With MACE-MPA-0 (machine-learned potential), we obtain for PtCoO2 [R-3m] an atomic volume of 10.9 Å^3/atom.